{"compound": "ordered Na0.5Li0.5TiIrSn", "space_group": "P-4m2", "method": "DFT (PBEsol)", "threshold energy for strong absorption (10 per micrometer) [eV]": 1.518, "power reflection coefficient at 589 nm [%]": 61.78, "index of refraction n for 589 nm light": 4.933, "extinction coefficient κ (λ = 589 nm)": 4.052, "index of refraction n for 193 nm light": 1.659, "extinction coefficient κ (λ = 193 nm)": 2.287}
{"compound": "LaAuS2", "space_group": "Pc", "system": "As incorporated on the S sublattice (next to 2 Au), site fraction 1/16", "method": "PET-OMat-S (machine-learned potential)", "substitutional energy [eV]": 1.70}
{"compound": "monoclinic Ga2S3", "space_group": "Cc", "system": "Mn incorporated on the Ga sublattice (site 1 of 2), site fraction 1/24", "method": "r²SCAN+rVV10", "net spin magnetic moment per cell [Bohr magnetons]": 4.001, "largest atomic spin magnetic moment [Bohr magnetons]": 3.978}
{"compound": "CrRh2(010)", "space_group": "Cmcm", "system": "thickness t = 13.7 Å", "method": "r²SCAN+rVV10", "surface energy [J/m2]": 3.41}
{"compound": "Sc6IrSb2", "space_group": "P-62m", "method": "HSE12", "calculated VBM–CBM gap [eV]": 0.00}
{"compound": "BeCd3Te4", "space_group": "P-43m", "method": "DFT (PBEsol)", "calculated largest energy gap near the Fermi level [eV]": 1.217, "calculated HOMO-LUMO energy gap ΔEHL [eV]": 1.217}
{"compound": "Nb5Au", "space_group": "P-1", "method": "r2SCAN meta-GGA", "unit-cell parameter a [Å]": 3.465, "unit cell dimension b [Å]": 5.397, "lattice parameter c [Å]": 6.389, "D_calc [g/cc]": 10.21, "average nearest-neighbor distance [Å]": 2.837, "average bond length from Au to its 14 closest atoms [Å]": 3.058}
{"compound": "Cd2ZnSe3(11-20)", "space_group": "P3m1", "system": "thickness t = 4.2 Å", "method": "DFT (PBEsol)", "E_vac − E_CBM [eV]": 3.74}
{"compound": "Hf4NbC5", "space_group": "C2/m", "system": "Sc incorporated on the Hf sublattice (site 1 of 2), site fraction 1/12", "method": "DFT (PBEsol)", "density of states N(E) averaged over approximately EF ± 0.4 eV [states/eV per atom]": 0.220}
{"compound": "Cd12SnSi11P18As6", "space_group": "P1", "method": "HISS", "calculated largest energy gap near the Fermi level [eV]": 2.183, "calculated HOMO-LUMO energy gap ΔEHL [eV]": 2.183}
{"compound": "ScSCl", "space_group": "Pmmn", "method": "GW (G₀W₀@r²SCAN)", "calculated min. direct gap [eV]": 3.875}
{"compound": "GeSi5", "space_group": "Pmm2", "system": "B incorporated on the Si sublattice (site 1 of 7), site fraction 1/40", "method": "DFT-LDA", "calculated largest energy gap near the Fermi level [eV]": 0.375, "calculated HOMO-LUMO energy gap ΔEHL [eV]": 0.000}
{"compound": "Mg4Zr5(100)", "space_group": "I4/mmm", "system": "thickness t = 9.4 Å", "method": "r2SCAN meta-GGA", "workfunction [eV]": 3.36}
{"compound": "FePd6Au5", "space_group": "Cmmm", "method": "PBEsol+DMFT", "calculated VBM–CBM gap [eV]": 0.00}
{"compound": "breyite (CaSiO3)", "system": "Sb incorporated on the Si sublattice (site 1 of 3), site fraction 1/6", "method": "WC", "remark": "doubtful: it includes the strain energy of another functional's geometry", "substitutional energy [eV]": 7.06}
{"compound": "Ru2CuAl3", "system": "(010)-cut slab, ~12 Å thick ({110} of the parent cubic lattice), outermost Ru replaced by W", "method": "HSE06 hybrid DFT", "density of states N(E) averaged over approximately EF ± 0.2 eV [states/eV per atom]": 0.288}
{"compound": "ZrTi3Se8", "system": "neutral Zr-on-Ti antisite in a sheet, 36-atom cell", "method": "DFT-LDA", "remark": "doubtful: the k-points may have missed a band edge, or a crossing of bands", "E_vac − E_CBM [eV]": 5.46}
{"compound": "Li2ZnSiS2Te2", "space_group": "C2", "method": "DFT-LDA", "orientationally averaged effective hole mass (harmonic average) [m_e]": 1.095}
{"compound": "ordered Mg0.2Zn0.8Se0.8Te0.2", "space_group": "Cm", "system": "neutral Se vacancy (site 4 of 4), simulation box of 30 atoms", "method": "HSE06 hybrid DFT", "calculated largest energy gap near the Fermi level [eV]": 2.511, "calculated HOMO-LUMO energy gap ΔEHL [eV]": 2.511}
{"compound": "Ti2VSn", "system": "(110)-cut slab, approximately 12 Å thick, indexed in the ordered unit cell, with Ge on the outermost Sn sites", "method": "BEEF-vdW", "spin polarisation near the Fermi level [%]": -17.85, "largest atomic spin magnetic moment [Bohr magnetons]": 1.431}
{"compound": "TlOCl", "system": "isolated sheet", "method": "HSEsol", "ionization potential [eV]": 8.43}
{"compound": "ZrSn3S8", "space_group": "P-3m1", "system": "P incorporated on the S sublattice (site 4 of 4), site fraction 1/24", "method": "r²SCAN+D3(BJ)", "unit-cell parameter a [Å]": 3.680, "lattice parameter c [Å]": 23.35, "average distance from the impurity site to the 3 nearest atoms [Å]": 2.566, "change in cell volume per atom [%]": -0.215}
{"compound": "Ge5Si2C9", "space_group": "P1", "method": "vdW-DF3-opt1", "density of states N(E) averaged over approximately EF ± 0.4 eV [states/eV per atom]": 0.168}
{"compound": "NaTlS3", "space_group": "Cm", "system": "neutral Na on the Tl site, simulation box of 30 atoms", "method": "HSE06 hybrid DFT", "calculated largest energy gap near the Fermi level [eV]": 2.127, "calculated HOMO-LUMO energy gap ΔEHL [eV]": 2.127}
{"compound": "MnNi2Al4", "space_group": "R-3m", "system": "neutral Mn vacancy, simulation box of 28 atoms", "method": "r2SCAN meta-GGA", "average nearest-neighbor outward relaxation at the defect site [Å]": -0.051, "maximum change in position of a host atom [Å]": 0.162}
{"compound": "Ir2CoNiAl4", "space_group": "P4/mmm", "method": "LDA (VWN)", "density of states N(E) averaged over approximately EF ± 0.4 eV [states/eV per atom]": 0.429, "largest atomic spin magnetic moment [Bohr magnetons]": 0.000}
{"compound": "Sc4Co2Au(0001)", "space_group": "R-3m", "system": "thickness t = 14.2 Å", "method": "PET-OMat-S (machine-learned potential)", "surface energy [J/m2]": 1.01}
{"compound": "Mg2ZrTi", "space_group": "P4mm", "method": "r²SCAN+D3(BJ)", "mean atomic volume [Å^3/atom]": 20.8}
{"compound": "ordered GeS0.125Se0.625Te0.25", "space_group": "Pm", "system": "Ga incorporated on the Ge sublattice (site 6 of 8), site fraction 1/16", "method": "r²SCAN+rVV10", "unit-cell parameter a [Å]": 9.264, "unit cell dimension b [Å]": 3.846, "lattice parameter c [Å]": 11.81, "average distance from the impurity site to the 3 nearest atoms [Å]": 2.676, "change in cell volume per atom [%]": -0.759}
{"compound": "Ag3Bi3ZrS8", "space_group": "R-3m", "system": "neutral Ag on the Bi site, 30 atoms per supercell, pure elements as reference", "method": "GAM", "remark": "doubtful: it includes the strain energy of another functional's geometry", "defect formation enthalpy ΔHf [eV]": 1.59}
{"compound": "Hf3Ir2RhAl3(10-10)", "space_group": "P-62m", "system": "thickness t = 12.4 Å", "method": "MACE-MPA-0 (machine-learned potential)", "surface energy [J/m2]": 1.97}
{"compound": "SrPt2GaGe", "space_group": "P4/nmm", "method": "HSE06 hybrid DFT", "density of states N(E) averaged over approximately EF ± 0.2 eV [states/eV per atom]": 0.449}